First-principles data

Compound & Space group & Case & Functional & Remark & Result \\
\hline
O vacancy with 2 neighboring O replaced by 2 N, near the a-La2O3/a-SiO2 interface & - & 1.8 Å into the amorphous La2O3 from interface 1 & r2SCAN meta-GGA & one site in one model; the defect moves or rebonds away from this site; a lower structure may be missing; involves a charge at which two N have bonded as N2 or its anion; includes a wider rearrangement of the stack; an unsure charge correction; not checked against measurements & passivation reaction energy (negative if exothermic) exchanging atoms with N2 molecules and O2 molecules (Fermi level at mid-gap of amorphous La2O3) 7.61 eV \\
Cl on S's site in free-standing monolayer MoS2 (2H) under 2% biaxial compression & - & - & HSE06 hybrid DFT & a charge is only barely stable; such values missed their lab check & transition level above valence band (0/-1) 2.37 eV; transition level below conduction band (0/-1) 0.13 eV; transition level relative to the vacuum level (0/-1) -3.91 eV \\
wurtzite ZnO(10-10) fluorinated to 11.9 F/nm² & - & Si atom (bonded to 3 C and Cl) of intact adsorbed SiMe3Cl, coverage 0.75 per nm² & PBEsol ΔSCF on r2SCAN+rVV10 geometries & not checked against measurements; the surface is metastable, as it has a lower form; at best metastable, as a reacted form is lower; a bond of the surface opens & core-level Si 2p3/2 binding-energy shift (relative to Si bonded to 3 C and Cl in gaseous SiMe3Cl) 0.76 eV \\
ordered Hf0.5Zr0.5O2 & Pc & Ta–H complex (Ta_Hf–H_i), polar orthorhombic phase, Hf and Zr in alternate (001) planes, charge +1, spin 1/2, about C1 symmetry, nucleus: O with 1 Hf at 2.12 Å, 2 Zr at 2.15 to 2.23 Å and 1 Ta at 2.22 Å, 2.22 Å from the atom with the most spin & r2SCAN on HSE06 geometries & this charge is never the stable one; in a test radical the isotropic part was over 25% off the all-electron value & isotropic ¹⁷O hyperfine coupling a -3.33 MHz; axial ¹⁷O hyperfine coupling b (A∥ = a + 2b) -3.54 MHz \\
Fe/AlN(10-10) (single adatom, bare surface) & - & - & transition-state theory on rev-vdW-DF2 with r2SCAN+rVV10's prefactor & the same calculation in r2SCAN+rVV10 missed its lab check on barriers & rate per path of hopping in the easiest direction (25 °C) 7.2e+08 s⁻¹; rate per path of hopping in the easiest direction (100 °C) 3.7e+09 s⁻¹; rate per path of hopping in the easiest direction (250 °C) 2.4e+10 s⁻¹; rate per path of hopping in the easiest direction (400 °C) 6.9e+10 s⁻¹ \\
bare Al(111) & - & ordered monolayer of the phosphonic acid C6H7O3P (R-PO(OH)2 → RPO3* + H2, R = phenyl), 4.84 molecules per nm², 2 per cell & optB88-vdW on rev-vdW-DF2 geometries & this kind of calculation missed its lab check; such changes were mostly too negative; noisy by about 0.05 eV; a thicker slab binds a little more weakly; the molecules pull a cation off the surface, and may etch it & change in work function on coating -1.74 eV \\
α-Al2O3 & R-3c & Ca on Al's site next to interstitial H, charge +2, spin 1, about C1 symmetry, nucleus: Al with 6 O at 1.80 to 2.19 Å, 2.19 Å from the atom with the most spin & DD-PBE0 on HSE06 geometries & the isotropic part lacks core polarization & isotropic ²⁷Al hyperfine coupling a -12.9 MHz; axial ²⁷Al hyperfine coupling b (A∥ = a + 2b) 0.31 MHz \\
Pd_3 on F-terminated TiN(111), F filling every site of the next N layer & - & lowest form found, unreacted with the surface & RPBE & the same calculation in r2SCAN+rVV10 missed its lab check; rests on an intact structure that is metastable against reacting with the surface; this method wrongly makes the bulk metal magnetic; an idealized termination & energy per atom relative to the bulk metal 2.03 eV \\